CaF9Hg2K3 (P-3m1) | r2SCAN meta-GGA | hole effective mass in the ab plane: 2.1 m_0 | hole effective mass along c: 2.8 m_0
Ag2S4ScY (P2/m) | r2SCAN meta-GGA | hole effective mass along a direction 3° from [101]: 0.40 m_0 | b-axis hole mass mh,b: 0.45 m_0 | hole effective mass along a direction 3° from [10−1]: 3.2 m_0
VO2 (vanadium dioxide) (P-1) | r²SCAN+U | hole effective mass along a direction 3° from [1−10]: 4.6 m_0 | hole effective mass along a direction 7° from [110]: 16 m_0 | mh* (3° from c*): 35 m_0
AgBi2InS5 (Cmc2_1) | r2SCAN meta-GGA | hole effective mass along the a axis: 0.49 m_0 | b-axis hole mass mh,b: 3.6 m_0 | hole effective mass along c: 4.3 m_0
Ag3F4 (I-42d) | r2SCAN meta-GGA | hole effective mass in the ab plane: 2.2 m_0 | hole effective mass along c: 14 m_0
MnS4Zr (P2/m) | r²SCAN+rVV10 | hole effective mass along c: 0.50 m_0 | b-axis hole mass mh,b: 1.8 m_0 | hole effective mass along the a axis: 2.0 m_0
ordered BaBr1.5Cl0.5 (P-4m2) | r²SCAN+rVV10 | hole effective mass in the ab plane: 0.89 m_0 | hole effective mass along c: 10 m_0
BaMnO4Sr (I4mm) | r²SCAN+U | hole effective mass in the ab plane: 1.2 m_0 | hole effective mass along c: 6.6 m_0
C15H16ClN3O4 (P-1) | r²SCAN+rVV10 | hole effective mass along a direction 11° from [1−10]: 4.5 m_0 | hole effective mass at 20° from the c axis: 18 m_0 | hole effective mass along a direction 11° from [11−1]: 39 m_0
BaLa2O5Pd (P4/mbm) | r2SCAN meta-GGA | hole effective mass in the ab plane: 5.8 m_0 | hole effective mass along c: 1.8 m_0
CoF6K2Zn (P4/mmm) | r²SCAN+U | hole effective mass in the ab plane: 13 m_0
CuPS3 (P4_2/mnm) | r2SCAN meta-GGA | hole effective mass in the ab plane: 1.4 m_0 | hole effective mass along c: 5.7 m_0
AgSnTeO6 (C2/c) | r2SCAN meta-GGA | hole effective mass along [10−1]: 1.3 m_0 | b-axis hole mass mh,b: 1.6 m_0 | hole effective mass at 28 degrees from the direction perpendicular to the bc plane: 2.0 m_0
Os3Al2Si3 (P-1) | r2SCAN meta-GGA | hole effective mass along a direction 20° from [1−10]: 0.19 m_0 | hole effective mass at 11° from the c axis: 0.38 m_0 | hole effective mass at 15 degrees from the direction perpendicular to the bc plane: 0.80 m_0
C18H4F4N4S4 (P-1) | r²SCAN+rVV10 | hole effective mass along a direction 24° from [1−10]: 0.93 m_0 | hole effective mass along [110]: 2.6 m_0
H4Li6O (Cmcm) | r2SCAN meta-GGA | hole effective mass along the a axis: 0.61 m_0